Simulation summary

crystal	symmetry	theory	result	experimental value
antifluorite Mg2Ge	-	DFT-r2SCAN	a 6.355 Å; density ρ 3.138 g cm⁻³; ⟨d_NN⟩ 2.752 Å; mean interatomic distance between magnesium and its 4 nearest neighbouring atoms 2.752 Å	a = 6.38 Å (300 K), density 3.086 g/cm³
MgZnCdO3	No. 1	DFT-PBEsol	a 5.734 Å; length of lattice vector b 5.766 Å; unit cell dimension c 5.788 Å; density ρ 5.291 g cm⁻³; ⟨d_NN⟩ 2.003 Å	-